PBE0-D3(BJ)//ωB97X-D3(BJ) gives the electron-attachment-induced cleavage of vapor-phase BH<sub>3</sub>(OH<sub>2</sub>) into neutral BH<sub>2</sub>(OH<sub>2</sub>) and the atomic hydrogen anion (remark: not checked against measurements) a thermochemical threshold E<sub>th</sub>(0 K) of 3.62 eV.

HSE06 on r2SCAN+rVV10 geometries predicts that carbon-doped ZrO<sub>2</sub> in the polar Pca2_1 phase, C on 6.25% of cation sites (stress-free, one quasi-random Zr30C2O64 cell, lowest unconstrained path found for polarization reversal in 32 formula units) (remark: not checked against measurements) has a ferroelectric switching barrier of 39.7 meV per formula unit.

HSE06-D3(BJ)//r2SCAN+rVV10 gives the reaction N-[C6H12BO2]* + MoO2Cl2 → N-MoOCl2(O[C6H12BO2])* at a full inhibitor layer of pinacolborane (bound by HBpin + H* → BC6H12O2* + H2; 1.7 per nm²) on a-Si<sub>3</sub>N<sub>4</sub> slab terminated by NH<sub>2</sub> (4.3 nm⁻²) and NH (4.3 nm⁻²) (1.16 nm² cell) (remark: not checked against measurements; its edge-sharing tetrahedra may be unusually reactive; one patch of a glass that a learned potential made; the slab has a lower form) an E<sub>TS</sub> − E(separated reactants) of 0.57 eV, a barrier height measured from the adsorbed state of 1.65 eV and a reaction energy to the adsorbed products, relative to the separated reactants of -0.70 eV.

harmonic transition-state theory on optB88-vdW//rev-vdW-DF2 predicts that the reaction MoH2Cp2* → MoH2(cyclo[CCHCHCHCH])(Cp)* + H* on Si-terminated tetragonal MoSi2(112) precovered with 15.7 Si per nm² (1.65 nm² cell) (remark: the same calculation in rev-vdW-DF2 missed its lab check on clean surfaces' barriers; the barrier may be far too high, as the path may not begin at the reactant's lowest pose; the surface itself rearranges; the layer rearranges into a lower form than its reference; the search may have missed a lower arrangement of the layer; the layer is metastable; may be too fast, as any rise to the separated fragments isn't counted) has a log10 of the reactive sticking coefficient at 300 °C of -4.2.